DFT results

Calculations on the etch step Cl(g) → Cl (on the site's own Si), with none of the surface's bonds parted (the first reaction of Cl• near the Si-Si back bond of (*Si)3SiCl) on Si(111) covered by 1 ML H (one per top Si atom) (1.15 nm² cell) with r2SCAN+rVV10 (remark: this method missed its lab check on barriers; a barrierless path may exist; another bond may react more easily; its electronic state is in doubt; semilocal DFT tends to lower or remove radicals' barriers; the etchant has already bound at the start; the saddle covers only part of the step; the saddle may be that of another motion) yield a backward reaction barrier of 0.17 eV. With ωB97M-V//r2SCAN+rVV10 with a CCSD(T) cluster correction, we obtain for the etch step (*CH2)(*O)2SiF + H(g) → (*O)2SiF• + *CH3 (H• breaking the Si-C back bond, from the C side; CH2 in place of one of the site's O neighbours) on α-cristobalite SiO2(101) with 4.9 single silanols per nm² (1.63 nm² cell) (remark: this method missed its lab check on barriers; semilocal DFT tends to lower or remove radicals' barriers; the product probably lies well above its usual form) a backward reaction barrier of 1.29 eV.